{"compound": "Cs2MnCl6", "space_group": "Fm-3m", "system": "(110) surface, 10.7 Å film", "method": "DFT (r2SCAN)", "electron affinity [eV]": 5.71}
{"compound": "(100) Cs₂MoOCl₅ surface", "space_group": "#107", "system": "10.7 Å film", "method": "DFT-LDA", "electron affinity [eV]": 4.87}
{"compound": "(010) CdZn₃Te₄ surface", "space_group": "#8", "system": "4.4 Å film", "method": "DFT (PBEsol)", "electron affinity [eV]": 3.09}
{"compound": "(010) CeCoC₂ surface", "space_group": "#9", "system": "5.2 Å film", "method": "DFT (PBEsol)", "electron affinity [eV]": 3.18}
{"compound": "LaTaO4", "space_group": "I41/a", "system": "(001) surface, 11.5 Å film", "method": "hybrid DFT (HSE06)", "electron affinity [eV]": 2.06}
{"compound": "(100) Rb₂GeClBr₃ surface", "space_group": "#71", "system": "12.9 Å film", "method": "rMS-RPBEl", "electron affinity [eV]": 2.98}
{"compound": "(110) MgCuP surface", "space_group": "#216", "system": "10.2 Å film", "method": "DFT (PBEsol)", "electron affinity [eV]": 3.51}
{"compound": "In2Te3", "system": "sheet", "method": "HSE12", "remark": "doubtful", "electron affinity [eV]": 3.78}
{"compound": "(010) Mg₂HgSe₃ surface", "space_group": "#9", "system": "19.1 Å film", "method": "DFT (r2SCAN)", "electron affinity [eV]": 4.35}
{"compound": "(100) BeCd₂SeTe₂ surface", "space_group": "#119", "system": "8.5 Å film", "method": "DFT (r2SCAN)", "electron affinity [eV]": 3.60}
{"compound": "(100) Ga₃N₂P surface", "space_group": "#44", "system": "8.5 Å film", "method": "r2SCAN+D3(BJ)", "electron affinity [eV]": 3.82}
{"compound": "LiSnAs", "space_group": "R-3m", "system": "(10-11) surface, 3.6 Å film", "method": "GAM", "electron affinity [eV]": 3.45}
{"compound": "germanium diarsenide", "space_group": "#55", "system": "sheet, 2 layers", "method": "PBEsol+D3(BJ)", "electron affinity [eV]": 4.17}
{"compound": "Sn4SeTe3", "space_group": "P2/c", "system": "(110) surface, 11.1 Å film", "method": "DFT (r2SCAN)", "electron affinity [eV]": 3.65}
{"compound": "(112̄0) CdZn₂STe₂ surface", "space_group": "#156", "system": "4.2 Å film", "method": "HSE12", "electron affinity [eV]": 2.87}
{"compound": "(112̄0) silver aluminum diselenide surface", "space_group": "#156", "system": "7.4 Å film", "method": "DFT (PBEsol)", "electron affinity [eV]": 3.77}
{"compound": "MgHgS₂", "system": "(010) film, about 9 Å thick (on the ordered crystal's own axes)", "method": "DFT-LDA", "electron affinity [eV]": 4.37}
{"compound": "(110) Zn₂SeTe surface", "space_group": "#122", "system": "14.5 Å film", "method": "WC", "electron affinity [eV]": 3.92}
{"compound": "(112̄0) potassium tribromide surface", "space_group": "#166", "system": "10.6 Å film", "method": "DFT (PBEsol)", "electron affinity [eV]": 4.25}
{"compound": "(112̄0) BaCaS₂ surface", "space_group": "#194", "system": "10.4 Å film", "method": "hybrid DFT (HSE06)", "electron affinity [eV]": 1.47}
{"compound": "SnGe3", "space_group": "C2", "system": "(100) surface, 4.2 Å film, hydrogen-capped", "method": "hybrid DFT (HSE06)", "electron affinity [eV]": 2.89}
{"compound": "(001) indium niobate surface", "space_group": "#13", "system": "10.3 Å film", "method": "hybrid DFT (HSE06)", "electron affinity [eV]": 3.58}
{"compound": "(100) BeCdSe₂ surface", "space_group": "#31", "system": "11.7 Å film", "method": "hybrid DFT (HSE06)", "electron affinity [eV]": 3.42}
{"compound": "(110) magnesium boron nitride surface", "space_group": "#123", "system": "6.5 Å film", "method": "optB88-vdW", "electron affinity [eV]": 3.50}
{"compound": "Mn₂Ga₂Se₅", "space_group": "#164", "system": "sheet, 2 layers", "method": "hybrid DFT (HSE06)", "remark": "not the ground state; doubtful", "electron affinity [eV]": 4.05}
{"compound": "(100) In₃Al₂As₄Sb surface", "space_group": "#44", "system": "8.5 Å film", "method": "DFT (PBEsol)", "electron affinity [eV]": 4.05}
{"compound": "(112̄0) BaOsF₆ surface", "space_group": "#166", "system": "3.8 Å film", "method": "hybrid DFT (HSE06)", "electron affinity [eV]": 4.01}
{"compound": "GeTe2", "space_group": "I-42d", "system": "(110) surface, 16.4 Å film", "method": "hybrid DFT (HSE06)", "electron affinity [eV]": 4.73}
{"compound": "HfS₂Cl₂", "system": "point defect I_{Cl} in a sheet, 1 in 12", "method": "HSE03", "electron affinity [eV]": 4.05}
{"compound": "triclinic niobium trisulfide", "system": "sheet, 2 layers", "method": "r2SCAN+D3(BJ)", "electron affinity [eV]": 4.44}
{"compound": "CdHgTe₂", "system": "point defect Zn_{Hg} in a sheet, 1 in 8", "method": "hybrid DFT (HSE06)", "electron affinity [eV]": 3.57}
{"compound": "(100) bismuth oxyselenide surface", "space_group": "#15", "system": "16.5 Å film", "method": "DFT (PBEsol)", "electron affinity [eV]": 3.16}